First-principles data

Calculations on an isolated pair of neutral Au and Pb atoms (lowest electronic state found, relative to the separate atoms) with scalar-relativistic LDA (remark: not checked against measurements; lacks spin-orbit coupling, which matters here) yield an interaction energy (2 Å apart) of 0.693 eV, an interaction energy (2.2 Å apart) of -2.344 eV and an interaction energy (2.4 Å apart) of -3.354 eV.

With scalar-relativistic LDA, we obtain for an isolated Be⁰–Sr⁰ atom pair (lowest electronic state found, relative to the separate atoms) (remark: not checked against measurements) an interaction energy (2.4 Å apart) of 0.633 eV, an interaction energy (2.6 Å apart) of 0.296 eV, an interaction energy (2.8 Å apart) of -0.098 eV and an interaction energy (3 Å apart) of -0.299 eV.

With scalar-relativistic CCSD(T), we obtain for an isolated Sc⁰–Mo⁰ atom pair (lowest electronic state found, relative to the separate atoms) (remark: not checked against measurements; less sure, as one determinant describes the pair poorly) an interaction energy (1.8 Å apart) of 0.133 eV and an interaction energy (2 Å apart) of -0.906 eV.

Calculations on an isolated Cl⁰–Ca⁰ atom pair (lowest electronic state found, relative to the separate atoms) with scalar-relativistic MP2 (remark: not checked against measurements) yield an interaction energy (0.15 Å apart) of 11746.0 eV, an interaction energy (0.2 Å apart) of 6745.5 eV, an interaction energy (0.25 Å apart) of 4316.4 eV, an interaction energy (0.3 Å apart) of 2941.4 eV, an interaction energy (0.35 Å apart) of 2018.9 eV and an interaction energy (0.4 Å apart) of 1431.4 eV.